Calculated properties

According to r2SCAN+rVV10, amorphous 55HfO2·29ZrO2·16SiO2 (remark: a learned potential made the glass) has a harmonic heat capacity (500 K) of 0.407 J/(g K) and a harmonic heat capacity (600 K) of 0.422 J/(g K).

According to DFT (r2SCAN), Fe72Zr13Co6P9 metallic glass (remark: a learned potential made the glass) has a harmonic heat capacity (500 K) of 0.412 J/(g K) and a harmonic heat capacity (600 K) of 0.416 J/(g K).